Q: What does GGA-PBE give for the (11-20) surface of SnGe in R-3m (4.4 Å film, hydrogen-capped)?
A: The nucleus-to-nucleus film thickness excluding hydrogen atoms is 2.281 Å and the smallest separation between two non-hydrogen atoms is 2.473 Å.